Computed values

| Crystal | Symmetry | Case | Functional | Remark | Result | observed |
|---|---|---|---|---|---|---|
| AlBa2BiO6 | Fm-3m | - | SevenNet-0 (machine-learned potential) | - | formation energy -2.24 eV per atom | - |
| CsRb2MgBr5 | Immm | -0.75% biaxial strain in the (100) plane | r2SCAN+D3(BJ) | - | lowest optical phonon at the zone centre (negative if imaginary) 39.81 cm⁻¹; mean electronic relative permittivity 2.709; long-wavelength refractive index (mean over directions) 1.646 | - |
| AuAlSe2 | I-42d | - | SevenNet-l3i5 (machine-learned potential) | - | volume 25.3 Å³ per atom | - |
| BaAuSn3 | I4mm | - | PBEsol | - | phonon-limited resistivity at 300 K 19.9 μΩ cm | - |
| La2SeSn | P4/mmm | - | PBEsol | - | volume 30.8 Å³ per atom | - |
| NiAs-type MgSe | P63/mmc | - | PBEsol | - | elastic constant C33 141.3 GPa; elastic constant C44 29.90 GPa; Poisson's ratio (Hill average) 0.269; longitudinal speed of sound in a polycrystal 5.138 km/s; transverse speed of sound in a polycrystal 2.887 km/s; elastic Debye temperature 350.6 K | - |
| Sc6Se3TeO2 | C2/m | - | r2SCAN | - | density of states within about 0.4 eV of the Fermi level 0.535 states/eV per atom; highest zone-centre vibration of the computed cell 319.1 cm⁻¹; energy of mixing from Sc2SeTe and Sc2SeO in the R-3m structure 176.0 meV/atom | - |
| As3PSi2Sr2 | C2 | - | HSE06 | - | volume 24.8 Å³ per atom | - |
| BaSrSn | F-43m | - | PBEsol | - | volume 44.6 Å³ per atom | - |
| H4IN | Imm2 | - | r2SCAN | - | calculated band gap 4.32 eV | - |
| Sn2SSeTe2 | P3m1 | - | r2SCAN+rVV10 | - | volume 28.4 Å³ per atom | - |
| AlGa2P3 | I-4m2 | - | HSE06 | - | calculated smallest direct gap 2.542 eV | - |
| AsIn3P3Sb | Amm2 | - | HISS+SOC | - | volume 25.4 Å³ per atom | - |
| GaOSe2Y | P4/nmm | with the lattice vectors of YInOSe2 | HSE06 | - | lowest optical phonon at the zone centre (negative if imaginary) -137.2 cm⁻¹ | - |
| Al2AsGaInP3 | Pm | - | LDA | doubtful: it includes the strain energy of another functional's geometry | formation energy -0.40 eV per atom | - |
| SScSe3TlZn | P1 | - | PBEsol | - | transverse speed of sound in a polycrystal 1.460 km/s; elastic Debye temperature 164.0 K | - |
| Ba2CN2O | R-3m | - | PBEsol | without LO-TO splitting | highest zone-center phonon 2106 cm⁻¹ | - |
| KO4Rb2Tc | I-4 | pressurized to 5 GPa | r2SCAN | - | change in volume -11.86 % | - |
| CuGaSe4Sn | I-4 | - | PET-OMat-S (machine-learned potential) | without LO-TO splitting | highest zone-center phonon 227 cm⁻¹ | - |
| AlGa3In4P8 | P-4m2 | - | PBEsol | - | formation energy -0.31 eV per atom | - |
| AgHfNbO5 | C2/c | - | PBEsol | - | volume 15.6 Å³ per atom | - |
| Sc3Zr | P4/mmm | - | r2SCAN | - | resistivity from phonons at 300 K (in the basal plane) 65.62 μΩ cm; resistivity from phonons at 300 K (along c) 94.95 μΩ cm; electron-phonon coupling constant λ 0.717; electrons' mean free path at 300 K 1.893 nm | - |
| Re2S2SeTe | Imm2 | - | PBEsol | - | formation energy -0.48 eV per atom | - |
| Na2CdGeSe3S | Cm | - | DD-RSH-CAM | - | calculated band gap 2.89 eV | - |
| In6N2P2SbAs | P1 | - | PBEsol | - | formation energy 0.01 eV per atom | - |
| Hf2N2Se | P-3m1 | - | B3PW91 | - | calculated band gap 1.82 eV | - |
| L12 MnPt3 | Pm-3m | - | r2SCAN | - | lattice constant a 3.909 Å; density 17.79 g/cm³; mean distance to the nearest neighbour 2.764 Å; shortest distance from Pt to its first shell of neighbours 2.764 Å; longest distance from Pt to its first shell of neighbours 2.764 Å | a = 3.9 Å (cP4) |
| TiPb2O6 | P-31m | - | r2SCAN+rVV10 | - | volume 12.2 Å³ per atom | - |
| Al4S2TeSe3 | P1 | - | PBEsol | - | hole mass (harmonic mean over directions) 1.075 m_e; shear modulus (Hill average) 18.98 GPa; Young's modulus (Hill average) 46.73 GPa; highest zone-centre vibration of the computed cell 475.3 cm⁻¹; energy of mixing from Al2SSe2 and Al2STe2 in the Imm2 structure 9.209 meV/atom; Poisson's ratio (Hill average) 0.231 | - |
| Al3MoTi4 | I4/mmm | - | PET-OMat-S (machine-learned potential) | - | volume 16.1 Å³ per atom | - |
| Cu2InMg3 | P4/mmm | +1.5% biaxial strain parallel to (001) | r2SCAN | - | lowest optical phonon at the zone centre (negative if imaginary) 64.91 cm⁻¹ | - |
| MoV | Pm-3m | - | r2SCAN | - | volume 14.3 Å³ per atom | - |